Computed values

Within LAK, zinc-blende gallium monophosphide (space group F-43m) is found to have a G_Hill of 55.82 GPa, a Young's modulus E in the Hill approximation of 135.7 GPa, an elastic stiffness c11 of 132.0 GPa, an elastic stiffness c12 of 53.38 GPa and an elastic stiffness c44 of 70.61 GPa. Measurements on it find a shear modulus of 56.5 GPa, a Young's modulus of 140 GPa, a C11 of 142 GPa (293 K), a C12 of 62.53 GPa (single crystal, 300 K) and a C44 of 70.47 GPa (single crystal, 300 K). Within SevenNet-l3i5 (machine-learned potential), W2VNb (space group C2/m) is found to have a G_Hill of 55.48 GPa, a Young's modulus E in the Hill approximation of 155.1 GPa, a highest Gamma-point phonon wavenumber of the calculated cell of 239.3 cm-1, an energy per atom referenced to the P2/m-ordered phase with 50% unlike pairs of -14.67 meV per atom, an isotropic Poisson ratio (VRH) of 0.397 and a longitudinal wave velocity of the polycrystalline aggregate of 4.942 km s⁻¹. Within GFN1-xTB (tight binding), SnGeSi4N8 (space group Pm) is found to have a G_Hill of 66.70 GPa, a Young's modulus E in the Hill approximation of 173.8 GPa, an isotropic Poisson ratio (VRH) of 0.303, a HV (empirical estimate) of 10.07 GPa and a longitudinal wave velocity of the polycrystalline aggregate of 7.474 km s⁻¹. Within PET-OMat-S (machine-learned potential), TiMoHf2 (space group Fm-3m) is found to have a G_Hill of 21.64 GPa, a Young's modulus E in the Hill approximation of 61.15 GPa, an elastic stiffness c11 of 132.1 GPa, an elastic stiffness c12 of 110.1 GPa, an elastic stiffness c44 of 33.95 GPa and an isotropic Poisson ratio (VRH) of 0.413. ordered In0.5Ga0.5Sb (space group P3m1) was studied in GGA-PBE (remark: doubtful), where its G_Hill equals 22.57 GPa, its Young's modulus E in the Hill approximation equals 56.90 GPa, its elastic stiffness c11 equals 71.44 GPa, its elastic stiffness c12 equals 26.34 GPa, its elastic stiffness c13 equals 18.54 GPa and its elastic stiffness c33 equals 87.19 GPa. Within GFN1-xTB (tight binding), SnW2MoS8 (space group P3m1) (remark: doubtful: it relaxed to a cell whose proportions differ from the given one's by over 8%) is found to have a G_Hill of 26.27 GPa, a Young's modulus E in the Hill approximation of 69.98 GPa, an elastic stiffness c11 of 193.3 GPa, an elastic stiffness c12 of 48.20 GPa and an elastic stiffness c13 of 20.07 GPa. Within PET-OMat-S (machine-learned potential), MoNbSi4 (space group Cmmm) (at the lattice parameters of CoMoSi4) is found to have a G_Hill of 154.6 GPa and a Young's modulus E in the Hill approximation of 386.5 GPa. Within rigid-ion Morse (force field), Ti2CaBaO6 (space group P4mm) (remark: doubtful: it relaxed to a cell whose proportions differ from the given one's by over 8%) is found to have a G_Hill of 86.90 GPa, a Young's modulus E in the Hill approximation of 222.5 GPa, an elastic stiffness c11 of 316.5 GPa, an elastic stiffness c12 of 62.24 GPa, an elastic stiffness c13 of 126.7 GPa and an elastic stiffness c33 of 253.7 GPa.